DFT results

PBEsol ΔSCF on r²SCAN+rVV10 geometries run on bare (001) surface of C54-TiSi2, Cl atom (bonded to Si, and to Ti of the surface; one of 2 alike) of intact adsorbed SiCl4, coverage 0.64 per nm² (remark: its lab check passed, but had no case like this; the thin slab distorts; the surface is metastable, as it has a lower form; at best metastable, as a reacted form is lower) finished: Cl 2p3/2 core-level binding energy relative to E_F (calibrated against one experimental peak) = 200.87 eV
r²SCAN ΔSCF on r²SCAN+rVV10 geometries run on bare (-111) surface of monoclinic ZrO2, Cl atom (bonded to Zr of the surface) of reacted Si2Cl6 (split into Cl4Si2 (on O and Zr) and 2 × Cl (on Zr)), coverage 0.75 per nm² (remark: its lab check passed, but had no case like this; other products may be lower) finished: chlorine 2p3/2 ionisation energy referred to the adsorbate-free surface's vacuum level after calibration against a single measured line = 203.01 eV
HSE06 ΔSCF on r²SCAN+rVV10 geometries run on hydroxylated (0001) surface of α-Al2O3 with a bridging OH density of 15.3 nm⁻², Cl atom (in Cl2HSi; bonded to Si; accepting an H bond from O; one of 2 alike) of the adsorbed product of the step O-H* + SiHCl3 → O-SiHCl2* + HCl, coverage 0.73 per nm² (remark: its lab check passed, but had no case like this; the product may have lower forms) finished: chlorine 2p3/2 ionisation energy referred to the adsorbate-free surface's vacuum level after calibration against a single measured line = 204.07 eV
r²SCAN ΔSCF on r²SCAN+rVV10 geometries run on Ir(111) with a quarter monolayer of O adsorbed at fcc hollows in a (2×2) pattern, Cl atom (bonded to Hf, and to Ir of the surface; one of 2 alike) of intact adsorbed HfCl4, coverage 0.98 per nm² (remark: its lab check passed, but had no case like this) finished: Cl 2p3/2 core-level binding energy relative to E_F (calibrated against one experimental peak) = 198.28 eV
PBEsol ΔSCF on r²SCAN+rVV10 geometries run on clean (110)-oriented RuAl surface, Cl atom (bonded to Al and 2 Ru of the surface) of reacted MoCl5 (split into Cl4Mo (on Al and Ru) and Cl (on Al and Ru)), coverage 1.00 per nm² (remark: its lab check passed, but had no case like this; other products may be lower) finished: Cl 2p3/2 core-level binding energy relative to E_F (calibrated against one experimental peak) = 199.05 eV
PBEsol ΔSCF on r²SCAN+rVV10 geometries run on bare β-Si3N4 (10-10) surface, Cl atom (in Cl2Hf; bonded to Hf, and to Si of the surface) of reacted HfCl4 (split into Cl2Hf (on N and Si) and 2 × Cl (on Si)), coverage 0.76 per nm² (remark: its lab check passed, but had no case like this; other products may be lower) finished: chlorine 2p3/2 ionisation energy referred to the adsorbate-free surface's vacuum level after calibration against a single measured line = 206.36 eV
RPBE ΔSCF on r²SCAN+rVV10 geometries run on gaseous sulfuryl chloride (SO2Cl2), Cl atom (bonded to S; one of 2 alike), isolated molecule finished: Cl 2p3/2 XPS binding energy on the vacuum scale with single-line experimental calibration = 207.17 eV, Cl 2p3/2 BE shift (reference: Cl attached to H in HCl vapor) = -0.22 eV
RPBE ΔSCF on r²SCAN+rVV10 geometries run on gaseous gallium monochloride (GaCl), Cl atom (bonded to Ga), isolated molecule (remark: its lab check passed, but lacked some of these elements) finished: Cl 2p3/2 XPS binding energy on the vacuum scale with single-line experimental calibration = 204.90 eV, Cl 2p3/2 BE shift (reference: Cl attached to H in HCl vapor) = -2.49 eV